DFT results

manganese telluride (No. 225) by LDA (remark: not the ground state) => magnetic moment per atom 2.20 μB/atom
bismuth sulfide (No. 166) by GW (G0W0 from PBE) => calculated band-gap energy 0.86 eV [expt.: Bi2S3 (Pnma): band gap 1.3 eV (direct)]
LaYNb2O8 (I-4) by AM05 (remark: doubtful) => harmonic mean of the directional hole effective masses 1.937 m_e
Cs<sub>5</sub>AgSe<sub>3</sub> (No. 189) by GGA-PBE => harmonic mean of the directional hole effective masses 2.057 m_e
TiMoN2 (P-6m2), +0.8% biaxial strain in the (0001) plane by CHGNet 0.3.0 (machine-learned potential) => volume per atom 10.1 A^3/atom
Mo<sub>3</sub>Cr<sub>3</sub>Si<sub>2</sub> (No. 155), -1.5% uniaxial strain along [0001] by GGA-PBEsol => N(E) within ~0.2 eV of E<sub>F</sub> 0.642 states/eV per atom, E(ε) − E(0) 3.315 meV/atom, σ (uniaxial, tension positive) -5.294 GPa
SnSi<sub>2</sub>N<sub>4</sub> (No. 74) by GGA-PBEsol => volume per atom 9.9 A^3/atom
Pb2HfTiO6 (Pmm2) by SevenNet-0 (machine-learned potential) => volume per atom 14.0 A^3/atom
Au<sub>4</sub>InGe (No. 146) by GGA-PBEsol => formation enthalpy -0.01 eV atom⁻¹
TaW<sub>2</sub>N<sub>3</sub> (No. 139) by GGA-PBE => N(E) within ~0.2 eV of E<sub>F</sub> 0.555 states/eV per atom
AlCu<sub>2</sub>InO<sub>4</sub> (No. 10) by MACE-MPA-0 (machine-learned potential) => bulk modulus B<sub>0</sub> 139 GPa
Ga2B3N3As2 (Cm), at 4 GPa by MACE-MPA-0 (machine-learned potential) => volume per atom 10.9 A^3/atom